Computed values

cubic SrO(100) covered by cubic SrTl(100); r2SCAN+rVV10 with HSE06 band edges (remark: this method failed a lab check: a barrier's change between two metals on one substrate); Schottky barrier height for electrons 2.04 eV; Schottky barrier height for holes 2.73 eV
Ti(0001) on top of AlF3(01−12) (rhombohedral trifluoride structure); r2SCAN+rVV10 with HSE06 band edges; Schottky barrier height for electrons 2.97 eV
cubic Ge(110) covered by cubic YSb(100), lattice match 2; r2SCAN+rVV10 with HSE06 band edges (remark: this method failed a lab check: a barrier's change between two metals on one substrate); Schottky barrier height for electrons 0.660 eV; Schottky barrier height for holes 0.0112 eV
cubic SiGe(110) covered by α2-Ti3Al(0001); r2SCAN+rVV10 with HSE06 band edges (remark: this method failed a lab check: a barrier's change between two metals on one substrate); Schottky barrier height for electrons 0.602 eV; Schottky barrier height for holes 0.406 eV
tetragonal ZnF2(100) covered by cubic Co2MnSi(110); r2SCAN+rVV10 with HSE06 band edges (remark: this method failed a lab check: a barrier's change between two metals on one substrate); Schottky barrier height for electrons 1.93 eV; Schottky barrier height for holes 4.22 eV
Fe3Ge/Ge(110) interface; r2SCAN with HSE06 band edges; Schottky barrier height for electrons 0.501 eV; Schottky barrier height for holes 0.151 eV
Ir(001) on top of HfO2(110) (polar orthorhombic hafnia structure); r2SCAN+rVV10 with HSE06 band edges; Schottky barrier height for electrons 3.13 eV
rhombohedral Sr2NI(0001) covered by cubic Fe(111); r2SCAN+rVV10 with HSE06 band edges (remark: this method failed a lab check: a barrier's change between two metals on one substrate); Schottky barrier height for electrons 0.850 eV; Schottky barrier height for holes 1.95 eV
Ho/CdS(0001) interface; r2SCAN with HSE06 band edges (remark: this method failed a lab check: a barrier's change between two contacts on one III–V crystal; this method failed a lab check: a barrier's change between two nitrides or other such compounds on Si or Ge; 4f levels left out); Schottky barrier height for electrons -0.458 eV; Schottky barrier height for holes 2.62 eV
W(110) on top of HfO2(001) (tetragonal zirconia structure); r2SCAN+rVV10 with HSE06 band edges; Schottky barrier height for electrons 2.10 eV
cubic BeS(110) covered by cubic Ta3Al2C(110); r2SCAN+rVV10 with HSE06 band edges (remark: this method failed a lab check: a barrier's change between two metals on one substrate); Schottky barrier height for electrons 1.51 eV; Schottky barrier height for holes 2.57 eV
1L PtTe2/Pb(111); r2SCAN+rVV10 with HSE06 band edges (remark: this method failed a lab check: a barrier's change between two contacts, against spectra); Schottky barrier height for electrons 0.615 eV; Schottky barrier height for holes 0.0361 eV
Rh(001) on top of Ga2O3(010) (β-gallia structure); r2SCAN+rVV10 with HSE06 band edges; Schottky barrier height for electrons 1.25 eV
Cmcm YSi(001) on Fm-3m MgO(100); r2SCAN+rVV10 with HSE06 band edges (remark: this method failed a lab check: a barrier's change between two metals on one substrate); Schottky barrier height for electrons 2.45 eV; Schottky barrier height for holes 4.24 eV
rock-salt KH(100) covered by orthorhombic Hf3AlN(001); r2SCAN+rVV10 with HSE06 band edges (remark: this method failed a lab check: a barrier's change between two metals on one substrate); Schottky barrier height for electrons 0.359 eV; Schottky barrier height for holes 4.15 eV
trigonal Cs2PtC2(11-20) covered by rhombohedral LiPb(01-12); r2SCAN+rVV10 with HSE06 band edges (remark: this method failed a lab check: a barrier's change between two metals on one substrate); Schottky barrier height for electrons 0.728 eV; Schottky barrier height for holes 0.787 eV